According to EAM (force field), Al2CuAg2 in Immm, orthorhombic (remark: doubtful: it relaxed to a cell whose proportions differ from the given one's by over 8%) has a volume of 15.9 Å³ per atom.

According to GGA-PBE, the neutral V(Se) defect in chalcopyrite InCuSe2 (32-atom cell, from the pure elements) has a formation energy of 1.89 eV.

According to WC, the Ga2InN3 (100) surface in Cmc21, orthorhombic (9.9 Å film) has a calculated band gap of 1.34 eV.

At the GGA-PBE level, the neutral N(C) defect in Ti2CN in R-3m, rhombohedral (28-atom cell, from the pure elements) shows a formation energy of -1.68 eV.

According to HSE, an atomically thin sheet of BiSb3Se4Te2 in Pm, monoclinic (2 layers) has a calculated smallest direct gap of 0.848 eV.

According to GGA-PBEsol, Hf2CrCN2 in P3m1, trigonal has a net magnetic moment of 0.33 μB per atom.

At the PBE+D3(BJ) level, an atomically thin sheet of ZrSSe in P-3m1, trigonal (2 layers) shows an ionization potential of 6.39 eV.

According to GGA-PBE, the (100) surface of tetragonal SrTiO3 in I4/mcm (8.3 Å film) has an electron affinity of 3.70 eV. When SrTiO3 (perovskite, Pm-3m) is measured, the electron affinity is 4.1 eV.

According to GGA-PBE, the CrLi2O3 (001) surface in C2/c, monoclinic (7.0 Å film) has a mean distance to the nearest neighbour of 1.814 Å, a distance between the film's outermost nuclei of 6.408 Å and a shortest distance between two atoms of 1.696 Å.

According to optB88-vdW, the neutral S(Ta) defect in a sheet of TaS2 (36-atom cell) has a work function of 5.32 eV.

According to rVV10, the Sb(Ge) defect (site 2 of 2) in PbSnGe2Se4 in Pm, monoclinic (under +2.25% of biaxial strain in the (001) plane (on the ordered crystal's own axes), 1 in 8) has a lattice constant a of 4.625 Å, a lattice constant b of 4.242 Å, a lattice constant c of 11.51 Å, a mean distance from the doped site to its 3 nearest neighbours of 2.826 Å and a change in volume per atom of 0.231 %.

According to GGA-PBEsol, the neutral S(Se) defect in a sheet of SnZrS2Se2 (36-atom cell) has a work function of 6.29 eV.